Computed values

## CaSnZn2O4 (Pmm2, no. 25)
MACE-MPA-0 (machine-learned potential) results
ΔE_f: -1.77 eV per atom

## Cu5AgO2 (Cm, no. 8)
MACE-MPA-0 (machine-learned potential) results
ΔE_f: -0.21 eV per atom

## Mn3Cr3Fe5Si5 (R3m, no. 160)
MACE-MPA-0 (machine-learned potential) results
ΔE_f: -0.32 eV per atom

## Y3SnTe2 (Immm, no. 71)
AM05 results
ΔE_f: -1.25 eV per atom

## Al3Ga5N4P4 (P1)
DFT-PBEsol results
remark: doubtful: it relaxed to a cell whose proportions differ from the given one's by over 8%
ΔE_f: -0.51 eV per atom

## RbTl2Tb3S6 (C2/m, no. 12)
MACE-MPA-0+D3(BJ) (machine-learned potential) results
ΔE_f: -1.74 eV per atom

## ordered Ta0.875Nb0.125C (R-3m, no. 166)
r2SCAN-L results
remark: doubtful: it includes the strain energy of another functional's geometry
ΔE_f: -0.68 eV per atom

## ScTi4Rh5 (P4/mmm, no. 123)
PET-MAD-S 1.6 (machine-learned potential) results
ΔE_f: -0.86 eV per atom